Computed values

The ligand transfer F* + Sn(acac)2 → acac* + SnF(acac), which hands acac to the added Al atom (originally bonded to 5 F) on α-AlF$_{3}$(01$\bar{1}$2) with a single AlF$_{3}$ ad-unit (A = 1.92 nm² per surface cell) was studied in RPBE//r2SCAN+rVV10 (remark: not checked against measurements), where its ΔE$_{min}$ of the bound states found relative to the separated reactants equals -0.53 eV.
Within r2SCAN+rVV10, the ligand transfer F* + SiHCl(CH3)2 → H* + SiFCl(CH3)2, which hands H to a top Ga atom (originally bonded to 3 F and 2 O) on (010) surface of fluorinated β-Ga$_{2}$O$_{3}$, 11.6 F atoms/nm² (A = 1.37 nm² per surface cell) (remark: not checked against measurements; the surface is metastable, as it has a lower form) is found to have a ΔE$_{min}$ of the bound states found relative to the separated reactants of -1.73 eV and a reaction energy from the most strongly bound state found to the separated products of 1.16 eV.